According to MACE-MPA-0 (machine-learned potential), the strontium copper chromium arsenide SrCuCrAs2 [I-4m2, no. 119] has an E_form of -0.50 eV per atom.
At the hybrid DFT (HSE06) level, a film, in (010) orientation, of calcium yttrium zirconium nitride Ca3YZr2N6 (thickness ≈ 10 Å, indexed as {11-20} in the underlying hexagonal cell, Cd substituted for the outermost Ca) shows a work function φ of 5.24 eV.
At the PET-MAD-S 1.6 (machine-learned potential) level, the lanthanum lead germanide La2PbGe2 [P4/mbm, no. 127] shows an elastic stiffness c44 of 32.68 GPa, a highest Γ-point phonon frequency of the simulation cell of 205.7 cm^-1, a VRH Poisson's ratio of 0.277, a longitudinal acoustic velocity (polycrystalline average) of 3.461 km s⁻¹, an aggregate shear-wave velocity VS of 1.922 km s⁻¹ and a ΘD (elastic) of 212.3 K.
At the rev-vdW-DF2 level, TiRhSi [Pnma] shows an average DOS within approximately ±0.4 eV of the Fermi level of 0.735 states/eV per atom.
According to DFT-PBEsol, a (100)-oriented surface of strontium telluride SrTe2 [I4/mcm, no. 140] (6.9-Å-thick slab) has an electron affinity χ of 3.91 eV.
According to DFT-PBEsol, ordered BaMgSi0.25Ge0.75 [Pm, no. 6] has an E_form of -0.49 eV per atom.
Measurements on LuVO4 (I41/amd) find a band gap of 3.8 eV (single crystal). According to HISS, scheelite LuVO4 has a theoretical Eg (direct) of 5.066 eV.
At the PBEsol+SOC level, the copper ruthenium oxide Cu2Ru3O8 [C2/m, no. 12] shows a theoretical band gap of 0.00 eV.
At the DFT (r2SCAN) level, a Sb_Te center (site 3 of 4) in Hg3SeTe2 [P3m1, no. 156] (1/16 substitution) shows a lattice parameter a of 4.548 Å, a cell parameter along the c axis of 22.39 Å, a mean dopant-site bond length (CN = 4) of 2.736 Å and an atomic volume change ΔΩ/Ω0 of -0.203 %.
According to LAK, ordered Zr0.25Ti0.75SiO4 [C2, no. 5] has a reciprocal of the direction-averaged inverse hole effective mass of 1.593 m0.
At the DFT-PBEsol level, a (001) film of BaSnBi2 (about 9 Å thick (on the ordered crystal's own axes), with As for the outermost Bi) shows a mean NN distance of 2.956 Å and a distance from a substituent to the closest unsubstituted atom of the slab of 2.801 Å.
At the DFT-PBEsol level, Si substituting for Ge in Ca2Cu3Ge [P63/mmc] (1 in 6) shows an average DOS within approximately ±0.4 eV of the Fermi level of 0.405 states/eV per atom.